We ran AMSET (on r2SCAN's bands) on BaSi4O9 (space group P-6c2) and found that its mobility of electrons in the photodiode is 17.5 cm²/(V s) and its mobility of holes in the photodiode is 2.4 cm²/(V s).
We ran Boltzmann equation in r2SCAN, with Ni's mass set to 28 on half-Heusler LuNiSb (space group F-43m) (temperature: 300, mass of: Ni, mass: 28.0) and found that its mean lattice thermal conductivity at 300 K by the Boltzmann equation in r2SCAN, with one element's mass changed is 18.91 W/(m K), its lattice thermal conductivity in its best direction at 300 K by the Boltzmann equation in r2SCAN, with one element's mass changed is 18.91 W/(m K), its lattice thermal conductivity in its worst direction at 300 K by the Boltzmann equation in r2SCAN, with one element's mass changed is 18.91 W/(m K), its ratio of the best direction's lattice thermal conductivity to the worst's at 300 K by the Boltzmann equation in r2SCAN, with one element's mass changed is 1.00, its mean lattice thermal conductivity with one isotope of each element at 300 K by the Boltzmann equation in r2SCAN, with one element's mass changed is 19.04 W/(m K) and its mean width of the phonons, as a share of their frequency, at 300 K by the Boltzmann equation in r2SCAN, with one element's mass changed is 0.64 %.
When ZrPbO4 (space group P2/c) (bands: hse06, direction: fastest, kelvin: 300, field: 100, length: 50) is calculated with ensemble Monte Carlo (on r2SCAN's valleys corrected by HSE06), the maximum drift velocity of electrons is 1.333 10⁷ cm/s, the field at which electrons reach 90% of their maximum velocity is 400 kV/cm, the fall of the electrons' velocity between the field of its maximum and twice that field is 8 %, the drift velocity of electrons at 100 kV/cm is 0.67 10⁷ cm/s, the mean energy of electrons at 100 kV/cm is 0.053 eV and the mean velocity of electrons over their first 50 nm at 100 kV/cm is 0.64 10⁷ cm/s.
When cubic AlLiK2F6 is calculated with r2SCAN+rVV10, the density is 3.20 g/cm³, the energy above competing phases is -40 meV/atom and the cohesive energy is 4.78 eV/atom. When AlLiK2F6 (high-temperature form, P3m1) is measured, the density is 2.996 g/cm³ (single crystal, directly measured density).
We ran DFT (r2SCAN) on Sn3PdBa (space group I4mm) and found that its formation energy is -0.67 eV/atom.
We ran r2SCAN+rVV10 on stannite GaZn2CuSe4 (space group I-42m) and found that its magnetic moment is 0.00 μB/atom.
When Mo3La2O12 (space group C2/c) is calculated with r2SCAN+U, the density is 4.87 g/cm³ and the energy above competing phases is -6 meV/atom. As measured, Mo3La2O12 (C2/c) has a density of 4.77 g/cm³ (289 K).
We ran DFT (r2SCAN) on Tb2Te3 (space group Fddd) and found that its density is 6.54 g/cm³ and its energy above competing phases is -82 meV/atom.
When Y2Co2In (space group Cmmm) is calculated with DFT (r2SCAN), the largest atomic moment is 1.55 μB, the magnetisation is 0.00 T, the size of the spin polarisation at Fermi level is 0.00 % and the lead of parallel spins over the best other order is -36 meV per magnetic atom.
When Ga5Ni3Dy2 (space group Ibam) is calculated with DFT (r2SCAN), the volume is 16.2 Å³/atom.
We ran DFT (r2SCAN) on Ca2LaSi4 (space group Immm) and found that its resistivity at 300 K of a square wire 8 nm wide in r2SCAN, with any correction for spin-orbit coupling is 37.1 μΩ cm, its Drude lifetime of the electrons at 300 K in r2SCAN, with any correction for spin-orbit coupling is 10.5 fs, its phonon-limited resistivity at 77 K by Ziman's formula in r2SCAN, with any correction for spin-orbit coupling is 5.20 μΩ cm, its plasma energy in r2SCAN is 3.41 eV, its rise of the phonon-limited resistivity with temperature at 300 K in r2SCAN, with any correction for spin-orbit coupling is 0.379 % per K and its ratio of the highest to the lowest resistivity by direction in r2SCAN, with any correction for spin-orbit coupling is 2.59.
We ran r2SCANh on AlCdSbTe (space group R3m) (NM calculation) and found that its volume is 32.9 Å³/atom.